a-InGaZnO₄ (low density, 4.75 g/cc), O atom (neighbours Ga at 1.86 Å (which has 3 O), Zn at 1.95 Å (4 O), In at 2.16 Å (5 O); 2.8 Å from the defect) at an O vacancy holding two H (charge 0; as two H on metals; the missing O was bonded to 2 In, 1 Ga and 1 Zn; nearest metals Zn at 2.0 Å, Ga at 2.4 Å, In at 2.5 Å, In at 2.5 Å and Ga at 3.3 Å); LAK ΔSCF on r²SCAN geometries (remark: not checked against measurements; a learned potential made the glass); O 1s BE shift vs. mean O BE of the defect-free film 0.04 eV